Computed values

- 3C-SiC (F-43m), Ag on Si's site, 3C polytype, charge +1, spin 1, about C3v symmetry, nucleus: Si with 4 C at 1.85 to 1.88 Å, 1.85 Å from the atom with the most spin, mean of 6 alike: r2SCAN on HSE06 geometries net spin on the atom (in its Voronoi cell) 0.009 electrons
- initially bare NbN(100), after replacing 2.6 N per nm² by 3 Cl each, reaction N(surface) + 3/2 Cl2(g) → 3 Cl(surface) + 1/2 N2(g), 0.78 nm² cell: r2SCAN+rVV10 (remark: not checked against measurements) mean reaction energy (from zero up to this coverage) -5.52 eV
- the aqueous cleavage of the Si-O bond of Si(OSiH3)(OH)F-OSiH3 (a cluster model of SiO2) by HF with HCl, 3 further explicit waters, etchant at 1 mol/L, its parts already together, associative path: r2SCAN-D4/SMD//B3LYP-D4 (remark: this method missed its lab check; the change with temperature is unreliable) log10 of the Eyring rate per bond in s⁻¹ (80 °C, 1 mol/L of preassociated etchant) 4.1
- tantalum aluminum carbide Ta2AlC (P6_3/mmc, #194), germanium diffusing by the vacancy mechanism, on Al's site, paired with a vacancy of Al: RPBE on r2SCAN geometries (remark: the same calculation in r2SCAN missed its lab check; diffusion in real samples may be far faster) activation energy of diffusion with equilibrium vacancies (against bulk Al) 3.19 eV
- amorphous indium gallium zinc oxide with an atomic ratio of In:Ga:Zn = 4:1:1, O atom (bonded to 4 In at 2.09 to 2.41 Å), defect-free, quenched sample 6: LAK on r2SCAN geometries (remark: such values missed their lab check; a learned potential made the glass) quadrupole coupling C_Q of ¹⁷O -2.13 MHz
- Sr,Mo-codoped polar orthorhombic ZrO2 (Pca2₁) with 6.25% Sr and 6.25% Mo on the cation sites, stress-free, one quasi-random Zr28Sr2Mo2O64 cell, uniform polarization reversal through the tetragonal structure: r2SCAN+rVV10 (remark: this method missed its lab check; the path passes a structure below both polar states; probably an upper bound; real films switch at far lower fields) intrinsic coercive field from the path's steepest slope (forward) 8.9 MV/cm, intrinsic coercive field from the path's steepest slope (backward) 9.6 MV/cm
- gaseous Rh(SiH3), name: (silyl)rhodium: binary-encounter-Bethe (BEB) theory on G0W0 levels//ωB97X-D3(BJ) (remark: not checked against measurements) peak total electron-impact ionization cross section 12.3 Å², electron energy at the peak of the ionization cross section 63 eV
- amorphous ternary oxide containing indium and zinc in a mole ratio of 1 to 2, O atom (bonded to 1 In and 3 Zn; 3.58 Å from the defect) at interstitial H (charge -1; as a hydroxyl; nearest metals Zn at 2.5 Å, Zn at 2.7 Å, In at 2.8 Å, Zn at 2.8 Å and In at 3.1 Å): LAK on r2SCAN geometries (remark: such values missed their lab check; a learned potential made the glass; it may ionize in a larger cell; metals trap two of the electrons, and in HSE06 such forms are almost never as stable as charge +1; includes a lasting rearrangement of the glass) quadrupole coupling C_Q of ¹⁷O 0.96 MHz
- bare rutile GeO2(110), etch step *GeCl2 + HCl(g) → *GeCl2-Cl + H (on 1 O) (HCl splitting its H-Cl bond; once the site has reacted with 2 HCl), 1.07 nm² cell: HSE06-D3(BJ)//r2SCAN+rVV10 (remark: not checked against measurements; other bonds change too; sensitive to the slab's thickness) reaction energy (from the separated reactants to the product) -0.86 eV
- fluorinated α-Al2O3(0001) with 10.2 F/nm², reaction Al* + 3 F* + 2 PEt3(g) → Al vacancy + AlF3(PEt3)2(g) at a top Al atom (originally bonded to 3 F and 3 O), in a rebuilt form of the surface, 1.37 nm² cell: RPBE//r2SCAN+rVV10 (remark: not checked against measurements; the surface has many rebuilt forms, and lower ones may exist) overall reaction energy per atom removed 1.23 eV
- amorphous ternary oxide containing indium and zinc in a mole ratio of 5 to 1, In atom (bonded to 5 O; 3.63 Å from the defect) at interstitial H (charge -1; as H on metal; nearest metals In at 1.8 Å, In at 2.3 Å, In at 2.5 Å, In at 3.1 Å and In at 3.1 Å): LAK on r2SCAN geometries (remark: such values missed their lab check, which had only other elements; a learned potential made the glass; usually not the lowest form at this charge; includes a lasting rearrangement of the glass) quadrupole coupling C_Q of ¹¹⁵In -178 MHz
- amorphous ternary oxide containing indium and gallium in a mole ratio of 1 to 5, O atom (bonded to 1 In and 2 Ga; 3.05 Å from the defect) at interstitial H (charge -1; as H on metal; nearest metals Ga at 1.5 Å, Ga at 3.0 Å, Ga at 3.0 Å, Ga at 3.2 Å and Ga at 3.3 Å): HSE06 on r2SCAN geometries (remark: such values missed their lab check; a learned potential made the glass; usually not the lowest form at this charge) quadrupole coupling C_Q of ¹⁷O 5.97 MHz
- pristine m-ZrO2(001), ordered monolayer of the amine C18H39N (R-NH2 → RNH2*, R = octadecyl), 3.73 molecules per nm², 1 per cell: rev-vdW-DF2 (remark: this kind of calculation missed its lab check) monolayer thickness (from the uncoated surface's top atom to the molecules', not counting H) 16.2 Å
- BN (F-43m, #216), magnesium atom occupying a boron lattice site (Mg_B), charge +1, spin 1, about C3v symmetry, nucleus: N with 4 B at 1.55 to 1.57 Å, 2.37 Å from the atom with the most spin, mean of 3 alike: HSE06 (remark: probably depends on the cell's size) net p spin on the atom (in its PAW sphere) 0.039 electrons
- wet-etch step in which aqueous OH⁻ breaks the In-As bond of the InAs cluster model In(OH)2(H2O)-AsH2, 4 further explicit waters, etchant at 1 mol/L, hydrolysis: LC-ωPBE-D3(BJ)/SMD//B3LYP-D4 (remark: this method missed its lab check; the change with temperature is unreliable; the metal has fewer neighbors than in many solids, so may react far more easily than its film; the metal may hold too few waters; ωB97M-V's barriers on metals are below measured ones) log10 of the Eyring rate per bond in s⁻¹ (80 °C, 1 mol/L of etchant) -2.8
- RhSi (Pnma), Sn on Si's site, rich limits set by the pure elements or spontaneous vacancies, ignoring other compounds: RPBE on r2SCAN geometries (remark: not checked against measurements) solution energy (Rh-rich, Sn from bulk Sn) -0.17 eV, solution energy (Si-rich, Sn from bulk Sn) 1.41 eV
- bare anatase TiO2(101), intact adsorbed SiMe3Cl, coverage 0.86 per nm²: r2SCAN on r2SCAN+rVV10 geometries (remark: at best metastable, as a reacted form is lower) shift of the vacuum level by the adsorbate (relative to the adsorbate-free surface) -0.80 eV
- C2SiTi3 (P6_3/mmc, #194), H at a vacancy trap on the C sublattice, H next to 6 Ti, including the vacancy's formation, H taken from H2 gas, removed C referred to the pure element: r2SCAN+rVV10 on rescaled r2SCAN geometries (remark: not checked against measurements) solution energy (without zero-point energy) 1.82 eV, solution energy (with zero-point energy from r2SCAN) 1.84 eV
- alpha-quartz SiO2 (P3221), F on O's site next to interstitial H, net spin 1 μB at charge +1 and 0 μB at charge 0: HSE06 (remark: one charge is never the lowest (negative U); such values missed their lab check) relaxation energy (charge 0, from the geometry of charge +1) 4.00 eV
- process TiCl4(NH3)(g) + e⁻ → TiCl3(NH3)(g) + Cl⁺(g) + 2e⁻: CCSD(T)//ωB97X-D3(BJ) (remark: not checked against measurements; some of this molecule's thresholds have a large triples correction) thermochemical threshold energy at 0 K 16.22 eV
- (10-10) surface of AlN, otherwise clean, reaction Al(CH3)2* + H* → AlCH3* + CH4(g) (elimination from an adsorbed fragment; the group's CH3 leaves with the other site's H) at two bonded surface atoms (Al-H and N-Al(CH3)2), 1.23 nm² cell: RPBE//r2SCAN+rVV10 (remark: not checked against measurements; the surface rearranged as it relaxed) reaction energy (to the separated products) 0.57 eV, reaction energy (to the adsorbed products, before desorption) 0.64 eV, desorption energy of the gaseous product -0.07 eV
- reaction Co(tmeda)Cl2* → Co(CH3N(CH2)CH2CH2N(CH3)CH3)Cl2* + H* on Si-terminated CoSi2(111) precovered with 6.1 Co per nm², 1.49 nm² cell, tmeda: tetramethylethylenediamine: harmonic transition-state theory on r2SCAN+rVV10//rev-vdW-DF2 (remark: the same calculation in rev-vdW-DF2 missed its lab check on clean surfaces' barriers; an adsorbed state may be short-lived; the barrier may be too high, as the path starts above the reactants' lowest state; may include the slab's own magnetism; may be too fast, as any rise to the separated fragments isn't counted) log10 of the forward rate constant in s⁻¹ (200 °C) -1.1, log10 of the forward rate constant in s⁻¹ (300 °C) 1.0, log10 of the forward rate constant in s⁻¹ (400 °C) 2.6
- gaseous SnCl2I2, name: dichlorodiiodotin: G0W0@ωB97X-D3(BJ)//ωB97X-D3(BJ) (remark: not checked against measurements) binding energy of occupied level 8 (counted from the highest, with levels of like energy grouped) 16.8 eV, binding energy of occupied level 9 (counted from the highest, with levels of like energy grouped) 21.9 eV, binding energy of occupied level 10 (counted from the highest, with levels of like energy grouped) 25.0 eV, binding energy of occupied level 11 (counted from the highest, with levels of like energy grouped) 25.5 eV
- clean silver (111) surface, ordered monolayer of the amine C10H6F17N (R-NH2 → RNH2*, R = 1H,1H,2H,2H-perfluorodecyl), 3.47 molecules per nm², 1 per cell: rev-vdW-DF2 number of gauche bonds in the tails 0 per cell, mean number of bonds to the surface 1 per molecule, bond length from the molecule's N to the surface's Ag 2.45 Å